Calculated properties

Formula, Symmetry, System, Functional, Magnetic moment [μB/atom]
orthorhombic Co3PdPt2, "Amm2, no. 38", ferromagnetic (010) planes stacked antiferromagnetically, PBEsol, 0.00